Relaxed structures from a DFT study of these cases:
- the sublimation Pr(C2H12B2N)3(s) → Pr(C2H12B2N)3(g) (C2H12B2N has SMILES [BH3-][N+]([BH3-])(C)C); chain structure
- the sublimation 2 Pr(C2H12B2N)3(s) → Pr2B12C12H72N6(g) (C2H12B2N has SMILES [BH3-][N+]([BH3-])(C)C); chain structure
- gaseous Pr(C2H12B2N)3 in the saturated vapor over solid Pr(C2H12B2N)3 (C2H12B2N has SMILES [BH3-][N+]([BH3-])(C)C); chain structure
- gaseous Pr2B12C12H72N6 in the saturated vapor over solid Pr(C2H12B2N)3 (C2H12B2N has SMILES [BH3-][N+]([BH3-])(C)C); chain structure
- gaseous Pr(C2H12B2N)3 (C2H12B2N has SMILES [BH3-][N+]([BH3-])(C)C)
- gaseous Pr2B12C12H72N6, the dimer of Pr(C2H12B2N)3 (C2H12B2N has SMILES [BH3-][N+]([BH3-])(C)C)

They can include metastable forms, forms that only their symmetry keeps from distorting, and reference structures, such as a clean host or a free molecule. Many lattices were held, and may come from another functional.

A free molecule (6 B, 6 C, 36 H, 3 N and 1 Pr atoms), relaxed in rev-vdW-DF2:
52
pbc="F F F"
H 1.72 -1.488 -0.828
H -0.179 -2.101 -1.22
H 1.387 -3.206 -1.808
H 2.405 4.418 0.962
H 2.744 3.159 -0.267
H 3.764 3.257 1.203
H 2.838 2.63 3.356
H 1.141 2.064 3.466
H 1.477 3.788 3.113
H -3.433 -3.109 2.185
H -2.821 -3.061 0.502
H -4.442 -2.394 0.873
H -3.624 -1.055 3.461
H -4.636 -0.341 2.15
H -3.158 0.504 2.71
H 3.016 -0.696 -2.828
H 2.366 -0.636 -4.497
H 2.729 -2.223 -3.72
H 0.097 -1.375 -4.932
H -0.922 -1.97 -3.584
H 0.459 -2.96 -4.153
H -0.044 3.78 1.087
H 3.448 0.796 1.716
H -3.918 -0.197 -0.276
H -1.32 -2.043 3.091
H 0.358 2.377 -0.288
H -0.394 1.856 1.528
H 1.545 0.181 1.855
H 2.322 0.735 0.059
H -2.272 0.745 0.373
H -2.121 -0.991 -0.674
H -0.845 -0.277 2.268
H -0.656 -1.997 1.2
H 1.218 0.778 -1.961
H 0.447 0.87 -3.809
H -0.694 0.183 -2.312
B 0.984 -2.075 -1.646
C 2.745 3.383 0.807
C 1.822 2.756 2.954
C -3.418 -2.527 1.252
C -3.611 -0.478 2.524
C 2.363 -1.199 -3.552
C 0.099 -1.934 -3.985
N 1.82 2.446 1.499
N -2.8 -1.197 1.505
N 0.981 -1.249 -3.003
B 0.349 2.645 0.93
B 2.331 0.958 1.278
B -2.798 -0.363 0.152
B -1.327 -1.4 2.064
B 0.461 0.236 -2.778
Pr 0 0 0
